We ran r²SCAN on hexagonal Lu5Pb3 (P6_3/mcm) and found that its volume is 27.0 Å^3/atom.
When monoclinic Pd2GaTe (P2_1/c) is calculated with r²SCAN, the Te 5s electron count per atom (filled states) is 1.8, the band center ε_5s − EF of occupied Te states is -11.94 eV, the Te 5p electron count per atom (filled states) is 4.1 and the band center ε_5p − EF of occupied Te states is -3.88 eV.
We ran r2SCAN+rVV10 on trigonal Hg9O2F14 (P-3) and found that its Hg 5d electron count per atom (filled states) is 9.9, its VBM-referenced center of mass of the occupied Hg 5d partial DOS is -4.09 eV, its O 2p electron count per atom (filled states) is 5.1, its VBM-referenced center of mass of the occupied O 2p partial DOS is -2.67 eV, its F 2p electron count per atom (filled states) is 5.7 and its VBM-referenced center of mass of the occupied F 2p partial DOS is -2.83 eV.
We ran r²SCAN on Mg2Pd3Cu3 (Pmmm) and found that its ρλ product along the least favorable axis is 16.4 ×10⁻¹⁶ Ω m².
When trigonal SrPa2Se6 (P-31m) is calculated with r2SCAN+rVV10, the m* of holes parallel to the (001) plane is 2.3 m_e and the c-axis hole mass mh,c is 1.1 m_e.
When C13H12N4O (P21) is calculated with r2SCAN+rVV10, the electron effective mass along a is 3.5 m_e, the electron effective mass along b is 8.5 m_e and the effective mass of electrons along the ab-plane normal is 37 m_e.
When hexagonal Sc5HfGa3 (P6_3/mcm) is calculated with r²SCAN, the density of states at the Fermi level is 0.78 per eV per atom.
We ran r²SCAN on monoclinic Ag3Zn3Ga2 (C2/m) and found that its mean atoms-in-molecules (AIM) charge on Ag is -0.29 e, its mean atoms-in-molecules (AIM) charge on Zn is 0.27 e and its mean atoms-in-molecules (AIM) charge on Ga is 0.04 e.
We ran r²SCAN on tetragonal HfPd9Ga2 (P4/mmm) and found that its density of states at the Fermi level is 0.56 per eV per atom.
We ran HSE on trigonal CdScInCl6 (P312) and found that its calculated direct gap Eg^dir is 3.38 eV and its calculated Eg (with SOC) is 3.37 eV.
We ran r2SCAN+rVV10 on orthorhombic CsTl3Br4 (Cmmm) and found that its EFG tensor eigenvalue Vzz for Cs is 1.99 ×10²¹ V/m², its cesium electric field gradient (EFG) asymmetry parameter is 0.75, its absolute value of the nuclear quadrupole coupling constant of cesium is 0.165 MHz and its highest NQR transition frequency for Cs is 0.033 MHz.
When monoclinic SrTiGeO5 (P2_1/c) is calculated with r²SCAN, the K/μ is 2.41, the longitudinal sound velocity is 6.18 km s⁻¹, the transverse wave speed cT is 3.19 km s⁻¹, the average elastic wave velocity vm is 3.58 km s⁻¹, the Debye characteristic temperature is 455 K and the amorphous limit of the lattice thermal conductivity is 1.3 W/(m K).